Computed values

Within DFT-r2SCAN, MgRu₂Si₂ [P4/mbm, tetragonal] is found to have an ε2 at 3 eV excluding the intraband (Drude) term of 8.7 and an ε2 at 5 eV excluding the intraband (Drude) term of 7.1. Within DFT-r2SCAN, Sr₃Au₃Zn₈ [Immm, orthorhombic] is found to have an ε2 at 0.5 eV excluding the intraband (Drude) term of 116, an ε2 at 0.75 eV excluding the intraband (Drude) term of 48, an ε2 at 1 eV excluding the intraband (Drude) term of 30, an ε2 at 1.25 eV excluding the intraband (Drude) term of 25, an ε2 at 1.5 eV excluding the intraband (Drude) term of 22 and an ε2 at 2 eV excluding the intraband (Drude) term of 14. Within DFT-r2SCAN, Hf₃Ru₄Ga [Pmmm, orthorhombic] is found to have an ε2 at 3 eV excluding the intraband (Drude) term of 20 and an ε2 at 5 eV excluding the intraband (Drude) term of 15. SrAg₂Ga₂ [P4/nmm, tetragonal] was studied in DFT-r2SCAN, where its ε2 at 0.5 eV excluding the intraband (Drude) term equals 85, its ε2 at 0.75 eV excluding the intraband (Drude) term equals 38, its ε2 at 1 eV excluding the intraband (Drude) term equals 36, its ε2 at 1.25 eV excluding the intraband (Drude) term equals 27, its ε2 at 1.5 eV excluding the intraband (Drude) term equals 23 and its ε2 at 2 eV excluding the intraband (Drude) term equals 11. Within r²SCAN+rVV10, GeTeSe [Immm, orthorhombic] is found to have an ε2 at 3 eV excluding the intraband (Drude) term of 7.3 and an ε2 at 5 eV excluding the intraband (Drude) term of 9.0. Within DFT-r2SCAN, TiNb₅Ru₁₀B₄ [P4/m, tetragonal] is found to have an ε2 at 3 eV excluding the intraband (Drude) term of 33 and an ε2 at 5 eV excluding the intraband (Drude) term of 16. Within DFT-r2SCAN, Zr₅Sb₃P [P6₃/mcm, hexagonal] is found to have an ε2 at 3 eV excluding the intraband (Drude) term of 12 and an ε2 at 5 eV excluding the intraband (Drude) term of 12. LaRh₂Bi [Pnma, orthorhombic] was studied in DFT-r2SCAN, where its ε2 at 3 eV excluding the intraband (Drude) term equals 13 and its ε2 at 5 eV excluding the intraband (Drude) term equals 9.8. Ca₂PdAuAs₂ [P6̄m2, hexagonal] was studied in DFT-r2SCAN, where its ε2 at 3 eV excluding the intraband (Drude) term equals 9.1 and its ε2 at 5 eV excluding the intraband (Drude) term equals 7.8. AcRhSiN [P4/nmm, tetragonal] was studied in DFT-r2SCAN, where its ε2 at 0.5 eV excluding the intraband (Drude) term equals 8.4, its ε2 at 0.75 eV excluding the intraband (Drude) term equals 13, its ε2 at 1 eV excluding the intraband (Drude) term equals 12, its ε2 at 1.25 eV excluding the intraband (Drude) term equals 7.2, its ε2 at 1.5 eV excluding the intraband (Drude) term equals 6.8 and its ε2 at 2 eV excluding the intraband (Drude) term equals 4.0. Within DFT-r2SCAN, Pd₆Bi₂P [Fm3̄m, cubic] is found to have an ε2 at 0.5 eV excluding the intraband (Drude) term of 58, an ε2 at 0.75 eV excluding the intraband (Drude) term of 64, an ε2 at 1 eV excluding the intraband (Drude) term of 47, an ε2 at 1.25 eV excluding the intraband (Drude) term of 39, an ε2 at 1.5 eV excluding the intraband (Drude) term of 27 and an ε2 at 2 eV excluding the intraband (Drude) term of 24. Within DFT-r2SCAN, Ba₄CuSb₃O₁₂ [Im3̄m, cubic] is found to have an ε2 at 3 eV excluding the intraband (Drude) term of 1.7 and an ε2 at 5 eV excluding the intraband (Drude) term of 1.2. NiIrGaAl [P4mm, tetragonal] was studied in DFT-r2SCAN, where its ε2 at 3 eV excluding the intraband (Drude) term equals 11 and its ε2 at 5 eV excluding the intraband (Drude) term equals 7.8. Within DFT-r2SCAN, Ba2SrMg2In2 [R-3m] is found to have an ε2 at 3 eV excluding the intraband (Drude) term of 11 and an ε2 at 5 eV excluding the intraband (Drude) term of 2.5. Within DFT-r2SCAN, VMo₅B₄ [P4/m, tetragonal] is found to have an ε2 at 0.5 eV excluding the intraband (Drude) term of 111, an ε2 at 0.75 eV excluding the intraband (Drude) term of 58, an ε2 at 1 eV excluding the intraband (Drude) term of 42, an ε2 at 1.25 eV excluding the intraband (Drude) term of 41, an ε2 at 1.5 eV excluding the intraband (Drude) term of 36 and an ε2 at 2 eV excluding the intraband (Drude) term of 21. TiIrP [P21/m] was studied in DFT-r2SCAN, where its ε2 at 3 eV excluding the intraband (Drude) term equals 17 and its ε2 at 5 eV excluding the intraband (Drude) term equals 9.8. Within DFT-r2SCAN, Fe₄Ni₃ [I4/mmm, tetragonal] is found to have an ε2 at 0.5 eV excluding the intraband (Drude) term of 41, an ε2 at 0.75 eV excluding the intraband (Drude) term of 25, an ε2 at 1 eV excluding the intraband (Drude) term of 21, an ε2 at 1.25 eV excluding the intraband (Drude) term of 25, an ε2 at 1.5 eV excluding the intraband (Drude) term of 22 and an ε2 at 2 eV excluding the intraband (Drude) term of 21. Within DFT-r2SCAN, NbVNi6 [Pmm2] is found to have an ε2 at 3 eV excluding the intraband (Drude) term of 25 and an ε2 at 5 eV excluding the intraband (Drude) term of 8.3. Ti₅Nb₅Si₆ [Amm2, orthorhombic] was studied in DFT-r2SCAN, where its ε2 at 0.5 eV excluding the intraband (Drude) term equals 81, its ε2 at 0.75 eV excluding the intraband (Drude) term equals 42, its ε2 at 1 eV excluding the intraband (Drude) term equals 30, its ε2 at 1.25 eV excluding the intraband (Drude) term equals 26, its ε2 at 1.5 eV excluding the intraband (Drude) term equals 26 and its ε2 at 2 eV excluding the intraband (Drude) term equals 26. Within r²SCAN+rVV10, YSe3 [Cmcm] is found to have an ε2 at 3 eV excluding the intraband (Drude) term of 2.9 and an ε2 at 5 eV excluding the intraband (Drude) term of 8.7. Within DFT-r2SCAN, LaScGa₆ [P4/mmm, tetragonal] is found to have an ε2 at 0.5 eV excluding the intraband (Drude) term of 86, an ε2 at 0.75 eV excluding the intraband (Drude) term of 41, an ε2 at 1 eV excluding the intraband (Drude) term of 34, an ε2 at 1.25 eV excluding the intraband (Drude) term of 41, an ε2 at 1.5 eV excluding the intraband (Drude) term of 43 and an ε2 at 2 eV excluding the intraband (Drude) term of 31. LaRh₂Sn₂ [P4/nmm, tetragonal] was studied in DFT-r2SCAN, where its ε2 at 3 eV excluding the intraband (Drude) term equals 8.4 and its ε2 at 5 eV excluding the intraband (Drude) term equals 7.3. Within DFT-r2SCAN, Y₂CuGa [Fm3̄m, cubic] is found to have an ε2 at 3 eV excluding the intraband (Drude) term of 13 and an ε2 at 5 eV excluding the intraband (Drude) term of 7.3. Y2Ir2Si [C2/c] was studied in DFT-r2SCAN, where its ε2 at 0.5 eV excluding the intraband (Drude) term equals 58, its ε2 at 0.75 eV excluding the intraband (Drude) term equals 40, its ε2 at 1 eV excluding the intraband (Drude) term equals 31, its ε2 at 1.25 eV excluding the intraband (Drude) term equals 27, its ε2 at 1.5 eV excluding the intraband (Drude) term equals 21 and its ε2 at 2 eV excluding the intraband (Drude) term equals 14.